formula	system	theory	CN_eff(Mg)	d_mean(Mg), bond length [angstrom]	CN_eff(Zr)	d_mean(Zr), bond length [angstrom]	CN_eff(O)	d_mean(O), bond length [angstrom]
polar orthorhombic ZrO2 (space group 29) with cation-site Mg at 3.12% and compensating O vacancies on 1.56% of the O sublattice	(111) film, biaxial strain ε = -2%, one quasi-random cation arrangement in a Zr31MgO63 cell	r2SCAN+rVV10	5.5	2.086	6.7	2.130	3.4	2.128